{"compound": "TaNb3O8", "space_group": "Immm, No. 71", "system": "(001)-oriented surface, t_film = 7.0 Å", "method": "r²SCAN", "mean nearest-neighbour (NN) spacing [Å]": 1.938}
{"compound": "Fe2Co2Al7", "space_group": "C2/m, No. 12", "system": "(010)-oriented surface, t_film = 7.4 Å", "method": "GGA-PBEsol", "mean nearest-neighbour (NN) spacing [Å]": 2.354, "vertical distance between the film's topmost and bottommost nuclei [Å]": 6.379, "minimum atomic pair distance r_min [Å]": 2.290}
{"compound": "In2GaAs2Sb", "space_group": "P-3m1, No. 164", "system": "(10-10)-oriented surface, t_film = 10.2 Å", "method": "GGA-PBEsol", "mean nearest-neighbour (NN) spacing [Å]": 2.658, "vertical distance between the film's topmost and bottommost nuclei [Å]": 10.72, "minimum atomic pair distance r_min [Å]": 2.405}
{"compound": "Au2InSn", "space_group": "R3m, No. 160", "system": "(11-20)-oriented surface, t_film = 5.9 Å", "method": "GGA-PBEsol", "mean nearest-neighbour (NN) spacing [Å]": 2.720, "vertical distance between the film's topmost and bottommost nuclei [Å]": 4.147, "minimum atomic pair distance r_min [Å]": 2.687}
{"compound": "Ti2As", "space_group": "I4/mmm, No. 139", "system": "(001)-oriented surface, t_film = 14.1 Å", "method": "r²SCAN", "mean nearest-neighbour (NN) spacing [Å]": 2.606, "vertical distance between the film's topmost and bottommost nuclei [Å]": 11.53, "minimum atomic pair distance r_min [Å]": 2.597}
{"compound": "AuAg2", "space_group": "Immm, No. 71", "system": "(100)-oriented surface, t_film = 8.5 Å", "method": "r²SCAN", "mean nearest-neighbour (NN) spacing [Å]": 2.831, "vertical distance between the film's topmost and bottommost nuclei [Å]": 7.096, "minimum atomic pair distance r_min [Å]": 2.822}
{"compound": "YMoN3", "space_group": "P21/m, No. 11", "system": "(010)-oriented surface, t_film = 7.3 Å", "method": "HSE", "mean nearest-neighbour (NN) spacing [Å]": 1.883, "vertical distance between the film's topmost and bottommost nuclei [Å]": 5.685, "minimum atomic pair distance r_min [Å]": 1.700}
{"compound": "Au2Sn", "space_group": "I4/mmm, No. 139", "system": "(100)-oriented surface, t_film = 13.0 Å", "method": "r²SCAN", "mean nearest-neighbour (NN) spacing [Å]": 2.783, "vertical distance between the film's topmost and bottommost nuclei [Å]": 11.07, "minimum atomic pair distance r_min [Å]": 2.771}
{"compound": "Co2AgAl4", "space_group": "R-3m, No. 166", "system": "(11-20)-oriented surface, t_film = 4.2 Å", "method": "GGA-PBEsol", "mean nearest-neighbour (NN) spacing [Å]": 2.412, "vertical distance between the film's topmost and bottommost nuclei [Å]": 3.038, "minimum atomic pair distance r_min [Å]": 2.149}
{"compound": "MgCd4O5", "space_group": "I-4, No. 82", "system": "(100)-oriented surface, t_film = 11.8 Å", "method": "GGA-PBEsol", "mean nearest-neighbour (NN) spacing [Å]": 2.052, "vertical distance between the film's topmost and bottommost nuclei [Å]": 10.88, "minimum atomic pair distance r_min [Å]": 1.934}
{"compound": "Nb2WMo", "space_group": "P4/mmm, No. 123", "system": "(110)-oriented surface, t_film = 9.0 Å", "method": "r²SCAN", "mean nearest-neighbour (NN) spacing [Å]": 2.729, "vertical distance between the film's topmost and bottommost nuclei [Å]": 6.755, "minimum atomic pair distance r_min [Å]": 2.711}
{"compound": "KBiS2", "space_group": "P-3m1, No. 164", "system": "(10-10)-oriented surface, t_film = 7.0 Å", "method": "r²SCAN", "mean nearest-neighbour (NN) spacing [Å]": 2.725, "vertical distance between the film's topmost and bottommost nuclei [Å]": 5.528, "minimum atomic pair distance r_min [Å]": 2.539}
{"compound": "TiNb", "space_group": "Pm-3m", "system": "(110) surface, 4.6 Å film", "method": "r²SCAN", "mean nearest-neighbour (NN) spacing [Å]": 2.607, "vertical distance between the film's topmost and bottommost nuclei [Å]": 2.137, "minimum atomic pair distance r_min [Å]": 2.607}
{"compound": "orthorhombic LuFeO3", "system": "(100)-oriented surface, t_film = 8.3 Å", "method": "HSE", "mean nearest-neighbour (NN) spacing [Å]": 1.992, "vertical distance between the film's topmost and bottommost nuclei [Å]": 7.221, "minimum atomic pair distance r_min [Å]": 1.872}
{"compound": "SrMnPdAs2", "space_group": "I-4m2, No. 119", "system": "(100)-oriented surface, t_film = 6.2 Å", "method": "GGA-PBEsol", "mean nearest-neighbour (NN) spacing [Å]": 2.555, "vertical distance between the film's topmost and bottommost nuclei [Å]": 4.774, "minimum atomic pair distance r_min [Å]": 2.337}
{"compound": "KUF6", "space_group": "R-3", "system": "(11-20) surface, 7.7 Å film", "method": "GGA-PBEsol", "mean nearest-neighbour (NN) spacing [Å]": 2.141, "vertical distance between the film's topmost and bottommost nuclei [Å]": 7.193, "minimum atomic pair distance r_min [Å]": 2.037}
{"compound": "Hf2AsP", "space_group": "P63/mmc, No. 194", "system": "(11-20)-oriented surface, t_film = 3.7 Å", "method": "GGA-PBEsol", "mean nearest-neighbour (NN) spacing [Å]": 2.531, "vertical distance between the film's topmost and bottommost nuclei [Å]": 2.739, "minimum atomic pair distance r_min [Å]": 2.502}
{"compound": "TiVGe", "space_group": "Pnma, No. 62", "system": "(100)-oriented surface, t_film = 9.9 Å", "method": "r²SCAN", "mean nearest-neighbour (NN) spacing [Å]": 2.507, "vertical distance between the film's topmost and bottommost nuclei [Å]": 8.551, "minimum atomic pair distance r_min [Å]": 2.389}
{"compound": "Au6GeBi2", "space_group": "P-3m1, No. 164", "system": "(0001)-oriented surface, t_film = 17.4 Å", "method": "GGA-PBEsol", "mean nearest-neighbour (NN) spacing [Å]": 2.701, "vertical distance between the film's topmost and bottommost nuclei [Å]": 15.89, "minimum atomic pair distance r_min [Å]": 2.555}
{"compound": "FrAuI2Cl", "space_group": "I4/mmm, No. 139", "system": "(100)-oriented surface, t_film = 8.1 Å", "method": "HSE", "mean nearest-neighbour (NN) spacing [Å]": 2.764, "vertical distance between the film's topmost and bottommost nuclei [Å]": 8.059, "minimum atomic pair distance r_min [Å]": 2.284}
{"compound": "Y4CoAg", "space_group": "C2/c", "system": "(010) surface, 12.1 Å film", "method": "GGA-PBEsol", "mean nearest-neighbour (NN) spacing [Å]": 2.801, "vertical distance between the film's topmost and bottommost nuclei [Å]": 10.17, "minimum atomic pair distance r_min [Å]": 2.642}
{"compound": "MoIr2", "space_group": "I41/amd, No. 141", "system": "(001)-oriented surface, t_film = 5.8 Å", "method": "r²SCAN", "mean nearest-neighbour (NN) spacing [Å]": 2.695, "vertical distance between the film's topmost and bottommost nuclei [Å]": 3.887, "minimum atomic pair distance r_min [Å]": 2.670}
{"compound": "La2PtGa", "space_group": "P21/m, No. 11", "system": "(100)-oriented surface, t_film = 5.7 Å", "method": "r²SCAN", "mean nearest-neighbour (NN) spacing [Å]": 2.833, "vertical distance between the film's topmost and bottommost nuclei [Å]": 3.965, "minimum atomic pair distance r_min [Å]": 2.701}
{"compound": "FeTi2O5", "space_group": "Cmcm", "system": "(001) surface, 5.0 Å film", "method": "HSE", "mean nearest-neighbour (NN) spacing [Å]": 1.806, "vertical distance between the film's topmost and bottommost nuclei [Å]": 4.169, "minimum atomic pair distance r_min [Å]": 1.669}